{"compound": "strontium zinc oxide Sr2ZnO3", "space_group": "C2/c", "method": "DFT-HSE06", "lattice contribution to the a-axis thermal conductivity at 300 K (HSE06 + BTE) [W/(m K)]": 1.60, "BTE-calculated LTC along the b axis at 300 K using HSE06 [W/(m K)]": 2.15, "lattice thermal cond. κ_latt ∥ c (T = 300 K, HSE06, Boltzmann eq.) [W/(m K)]": 2.05, "phonon MFP at 50% of cumulative κ_L at 300 K from the HSE06 Boltzmann transport equation [nm]": 16.1, "direction-averaged LTC in the isotopically pure limit at 300 K (phonon BTE at the HSE06 level) [W/(m K)]": 1.94, "proportion of heat-carrying phonon scattering due to 4-phonon interactions at 300 K (Peierls-Boltzmann equation, HSE06 hybrid functional) [%]": 10.2}
{"compound": "intermetallic Th2Tl", "space_group": "I4/mcm", "method": "DFT-r2SCAN", "V/N [Å³ per atom]": 31.2}
{"compound": "intermetallic HfTi6Sn4", "space_group": "R-3m", "method": "DFT-r2SCAN", "V/N [Å³ per atom]": 19.4}
{"compound": "vanadium carbide V5C2", "space_group": "P-1", "method": "DFT-r2SCAN", "mass density [g/cm3]": 5.86, "energy relative to competing phases [meV/atom]": 48, "cohesive energy [eV/atom]": 5.93, "N(E_F) [per eV per atom]": 0.58}
{"compound": "cesium mercury bromide CsHg2Br4", "space_group": "P1", "method": "r2SCAN+rVV10", "V/N [Å³ per atom]": 36.7}
{"compound": "ordered CdSe0.5S0.5", "space_group": "P-4m2", "method": "DFT-HSE06", "calculated minimum direct band gap [eV]": 1.71, "calculated E_g (with SOC) [eV]": 1.62, "mass density [g/cm3]": 5.13, "energy relative to competing phases [meV/atom]": 8}
{"compound": "strontium copper phosphide SrCu5P3", "space_group": "Cmcm", "system": "wavelength: 633, thickness: 10", "method": "r2SCAN, for the best-conducting or the mean polarisation", "remark": "above a zero of ε1 at 1.71 eV that is too damped to count", "lowest plasmon energy (best-conducting or mean polarization) [eV]": 16.15}
{"compound": "MgZr2Rh3", "space_group": "P-3m1", "method": "DFT-r2SCAN", "mass density [g/cm3]": 8.50, "energy relative to competing phases [meV/atom]": 21, "cohesive energy [eV/atom]": 5.74, "N(E_F) [per eV per atom]": 0.68}